First-principles data

We ran r²SCAN on Lu3BiSe2 [P-3m1] and found that its volume is 24 Å³ per atom.
When CaScAl4 [F-43m] is calculated with r²SCAN, the nearest neighbours (Al–Al) is 2.73 Å, the nearest neighbours (Ca–Al) is 3.22 Å and the nearest neighbours (Sc–Al) is 3.22 Å.
When Y4Ir7Si6 [Im-3m] is calculated with r²SCAN, the permittivity at 633 nm (ε1) is 20 and the permittivity at 633 nm (ε2) is 11.
When SrCaRu2Si4 [Pm] is calculated with r²SCAN, the plasma frequency is 3.69 eV, the rms Fermi velocity is 5.09 ×10⁵ m/s, the resistivity times mean free path is 19.2 ×10⁻¹⁶ Ω m², the lowest plasma frequency is 2.73 eV, the highest plasma frequency is 4.31 eV and the resistivity times mean free path along best axis is 14.9 ×10⁻¹⁶ Ω m².